DFT results

| Compound | System | Theory | Remark | ⟨d⟩ of the stretching bonds [Å] |
|---|---|---|---|---|
| amorphous SiO2 with 4.1 OH per nm² | band of the O-H stretch of hydrogen-bonded OH bonded to Si (the higher in wavenumber of 2 such; one mode per cell) at the reacting site before the step O-H* + SiMe3(NC4H8) → O-SiMe2(NC4H8)* + CH4, 1.5 nm² cell | GGA-PBEsol | one small patch, and a learned potential made the glass | 0.994 |